First-principles data

Formula & Symmetry & System & Method & Remark & Result \\
\hline
the gas-phase insertion ZrF4 + SiH2 → Zr(SiH2F)F3 & - & - & r2SCAN-D4//ωB97X-D3(BJ) & the same calculation in ωB97M-V missed its lab check on activation energies & enthalpy change at 298 K from the separated reactants to the singlet activated complex of step 2 of 2 -122.9 kJ mol⁻¹ \\
Ce-doped polar orthorhombic HfO2 (Pca2₁) with Ce on 25% of cation sites & - & zero pressure, single Hf24Ce8O64 SQS realization, lowest switching path found with all atoms free to move independently, 32 f.u. & r²SCAN & not checked against measurements & polarization switching barrier 20.7 meV per formula unit \\
gaseous FeCpH(CO)2⁺ & - & doublet, cation of: dicarbonyl(cyclopentadienyl)hydridoiron & ωB97X-D3(BJ) & - & minimum center–ligand bond length r(Fe–C) 1.861 angstrom; longest centre–ligand distance r_max(Fe–C) 2.116 angstrom; centre-to-ligand Fe–H distance 1.485 angstrom; ∠C–Fe–C 103 degrees; ∠C–Fe–Cp 129 degrees; C–Fe–H angle 78 degrees \\
the gas-phase reaction Zn(OtBu)2 + NH3 → Zn(NH2)(OtBu) + tBuOH & - & - & CCSD(T)//PBE0-D3(BJ) & not checked against measurements; the saddle lies below the separated products; the reactants first form a complex; the barrier from the reactants' complex may be much higher & single-step enthalpy of the transition state relative to separated reactants at 298 K -7.4 kJ mol⁻¹ \\
α-quartz SiO2 & P3221 & B on Si's site next to interstitial K, charge 0, C1 symmetry, local vibrational mode: the 2nd highest of 2, in a phonon gap & r²SCAN & the structure may be metastable in r2SCAN; may lie within the host's longitudinal optical band & fractional contribution of the defect's boron atom to the kinetic energy of the mode 0.64; fractional contribution to the mode kinetic energy from a Si atom in the neighbourhood of the defect 0.10; fraction of the mode's kinetic energy on one O atom 1.43 Å from the defect B atom 0.04; fraction of the mode's kinetic energy on one O atom 1.44 Å from the defect B atom 0.04; fraction of the mode's kinetic energy on one O atom 1.51 Å from the defect B atom 0.02; inclination to the c axis of the motion of the boron atom in the defect 73 degrees \\
gaseous HfFCl2⁺ & - & singlet, cation of: dichlorofluorohafnium & ωB97X-D3(BJ) & - & d(Hf–F) 1.846 angstrom; centre-to-ligand Hf–Cl distance 2.255 angstrom; ∠Cl–Hf–Cl 111 degrees; Cl–Hf–F angle 111 degrees \\
AlH2(Me-amd)/Ir(111) & - & Me-amd: N,N'-dimethylacetamidinate & r2SCAN+rVV10//rev-vdW-DF2 & the same calculation in rev-vdW-DF2 missed its lab check; a bond is so stretched that an adsorbate may be little more than its pieces & binding energy to the surface (negative if bound) -4.81 eV; energy of formation from Al(s), CH4(g), NH3(g) and H2(g) -0.05 eV \\
aqueous [MoO2(OH)2(H2O)] & - & trigonal bipyramidal, singlet & ωB97M-V/SMD//B3LYP-D4 with 12 explicit outer waters & - & mean total intrinsic atomic orbital (IAO) charge of the outer-shell waters 0.11 e \\
NH3-mediated Si–N bond cleavage in the Si(OH)3-N(SiH3)2 cluster model of SiN_x in water & - & associative pathway, 3 additional explicit waters, etchant concentration 1 mol/L & ωB97M-V/C-PCM//B3LYP-D4 & this method missed its lab check; in ωB97M-V/SMD it lies below a neighboring minimum, so is no barrier from that side & free energy of the second transition state (Si–N bond breaking) relative to the isolated reactants at 25 °C 94.8 kJ mol⁻¹ \\
gas-phase dissociative electron attachment e⁻ + GaCl(OMe) → Ga(OMe) + Cl⁻ & - & - & B2GP-PLYP-D3(BJ)//ωB97X-D3(BJ) & not checked against measurements & Eth (thermochemical, 0 K) -1.39 eV \\
product complex of the gas-phase reaction Si(CH3)2(N(CH3)2)2 + Si(O)(OSiH3)3 → Si(CH3)2(N(CH3)2)(N(CH2)(CH3)) + Si(OH)(OSiH3)3 & - & doublet; second reactant: a molecular model of a non-bridging oxygen, which is an Si-O radical; surface modeled: silica & PBE0-D3(BJ)//ωB97X-D3(BJ) & not checked against measurements & ΔH(298 K) relative to separated reactants -172.4 kJ mol⁻¹ \\
amorphous InGaO_x (In/Ga = 2/1) & - & hydroxyl's H at interstitial H (charge +1) & HSE06 on r2SCAN geometries & such values missed their lab check, which had only other elements; a learned potential made the glass; some sites include a lasting rearrangement of the glass & absolute ²H quadrupole coupling constant C_Q, averaged over 8 sites 0.215 MHz; smallest absolute ²H quadrupole coupling constant C_Q among 8 sites 0.156 MHz; ²H nuclear quadrupole coupling constant C_Q (absolute value, maximum over 8 sites) 0.276 MHz; 1σ dispersion in the magnitude of C_Q (e²qQ/h) for ²H over 8 sites 0.045 MHz; size of the quadrupole coupling C_Q of ²H (mean over the 3 sites where its O is bonded to 3 In) 0.216 MHz; mean abs(C_Q) for ²H over the 3 sites whose O is coordinated to 1 In + 2 Ga 0.212 MHz \\